DFT results

- amorphous As2Se3, one CH4 molecule: transition-state theory on r2SCAN+rVV10 (remark: not checked against measurements; a learned potential made the glass; uncertain by an order of magnitude or more; a real film may be far more permeable; in some cells one of the path's saddles is unconfirmed, so the barrier may be too low, or a lower path may be missing) log10 P (P in mol m⁻¹ s⁻¹ Pa⁻¹, dilute gas, 25 °C, median of 5 cells) -34.0, log10 P (P in mol m⁻¹ s⁻¹ Pa⁻¹, dilute gas, 200 °C, median of 5 cells) -26.8, log10 P (P in mol m⁻¹ s⁻¹ Pa⁻¹, dilute gas, 400 °C, median of 5 cells) -23.1